amorphous SiO₂ with 4.1 OH/nm², bis(acetylacetonato)dicarbonylruthenium adsorbed on a full inhibitor layer of bis(dimethylamino)dimethylsilane (bound by SiMe2(NMe2)2 + H* → SiC4H12N* + C2H7N; 2.1 per nm²), 1.45 nm² supercell by transition-state theory on rev-vdW-DF2//r²SCAN+rVV10 (remark: not checked against measurements; one patch of a glass that a learned potential made; the slab has a lower form; with estimated vibrations) => Arrhenius activation energy of molecular desorption (250 °C) 0.63 eV, log10 of the rate constant of molecular desorption in s⁻¹ (150 °C) 11.2, log10 of the rate constant of molecular desorption in s⁻¹ (250 °C) 12.7